gaseous Mo(allyl)3, name: tris(allyl)molybdenum
functional: G0W0@ωB97X-D3(BJ)//ωB97X-D3(BJ)
remark: not checked against measurements
ionization energy of occupied level 19, counted from the highest, degenerate levels grouped: 16.2 eV
ionization energy of occupied level 20, counted from the highest, degenerate levels grouped: 17.9 eV
ionization energy of occupied level 21, counted from the highest, degenerate levels grouped: 18.6 eV
ionization energy of occupied level 22, counted from the highest, degenerate levels grouped: 21.2 eV
ionization energy of occupied level 23, counted from the highest, degenerate levels grouped: 21.6 eV
ionization energy of occupied level 24, counted from the highest, degenerate levels grouped: 24.5 eV

MoO2(acac)2* → MoO(acac)2* + O* step on the (110) facet of Mo with a preadsorbed H layer of 4.6 per nm², 1.75 nm² cell, acac: acetylacetonate
functional: harmonic transition-state theory on optB88-vdW//rev-vdW-DF2
remark: the same calculation in rev-vdW-DF2 missed its lab check on clean surfaces' barriers; may be too fast, as any rise to the separated fragments isn't counted
log10 of the reactive uptake coefficient at 300 °C, excluding site blocking by the layer: 0.0

bare β-Si3N4(0001), C atom (in C2H5; bonded to 3 H and C; one of 2 alike) of reacted GaEt3 (split into C2H5Ga (on N) and 2 × C2H5 (on Si)), coverage 0.67 per nm²
functional: r2SCAN ΔSCF on r2SCAN+rVV10 geometries
remark: its lab check passed, but had no case like this; the surface is metastable, as it has a lower form; other products may be lower
BE(C 1s) relative to E_vac of the surface prior to adsorption (single-line experimental calibration): 290.13 eV

gas-phase silylation Cu(dmap)2 + SiHCl3 → Cu(SiCl3)(dmap) + Hdmap, Hdmap: 1-dimethylamino-2-propanol, dmap: 1-dimethylamino-2-propoxide
functional: ωB97X-D3(BJ)
transition-state entropy at 298 K and 1 bar (relative to the separated reactants, doublet path, step 2 of 2): -188.8 J/(mol K)
zero-point contribution to the transition-state enthalpy (relative to the separated reactants, doublet path, step 2 of 2): 11.8 kJ/mol